Computed values

amorphous mixed oxide of indium, gallium and zinc in the atomic proportions 5:1:6, In atom (bonded to 5 O and 1 H; to 5 O without the defect; 2.23 Å from the defect) at an O vacancy holding two H (charge 0; as two H on metals; the missing O was bonded to 1 In and 3 Zn; nearest metals Zn at 1.9 Å, Zn at 1.9 Å, In at 2.1 Å, Zn at 2.2 Å and In at 3.6 Å) by DFT (r2SCAN) (remark: not checked against measurements; a learned potential made the glass; with the core hole its sign may differ) → initial-state chemical shift of the In 1s binding energy from its mean in the defect-free film 0.21 eV, initial-state In 1s core-level binding energy shift relative to the same atom in the defect-free structure -0.13 eV
amorphous InGaZnO4 of low density (5.53 g/cm³), In atom (with a share of the trapped electrons; neighbours O at 2.14, 2.21, 2.23 and 2.29 Å; nearest metal Zn at 2.57 Å; 1.68 Å from the defect) at an O vacancy (charge 0; the missing O was bonded to 3 In and 1 Zn; nearest metals In at 1.7 Å, Zn at 2.0 Å, In at 2.5 Å, In at 2.9 Å and In at 2.9 Å) by DFT (r2SCAN) (remark: not checked against measurements; a learned potential made the glass; with the core hole its sign may differ) → initial-state chemical shift of the In 1s binding energy from its mean in the defect-free film -0.04 eV, initial-state In 1s core-level binding energy shift relative to the same atom in the defect-free structure -0.16 eV